First-principles data

Formula & Symmetry & Case & Theory & ΔH_f [eV atom⁻¹] \\
\hline
ordered CdTe₀.₇₅Se₀.₂₅ & I4̄2m, no. 121 & - & HSE06 & -0.63 \\
MgZrSb₂ & R3̄m, no. 166 & - & r2SCAN+rVV10 & -0.54 \\
Li2Mg2HfO5 & C2/m & - & r2SCAN & -2.98 \\
TiFeGe & Pnma, no. 62 & no spin & r2SCAN & -0.38 \\
KSnAs & P3̄m1, no. 164 & - & r2SCAN+rVV10 & -0.48 \\
Mg₃Al₂As₄ & P4̄2m, no. 111 & - & r2SCAN & -0.55 \\
Cu₂Cd₄ZnInS₈ & P4̄2m, no. 111 & - & r2SCAN & -0.68 \\
ZrNb₇In₂₀ & Cmcm, no. 63 & - & r2SCAN & -0.17 \\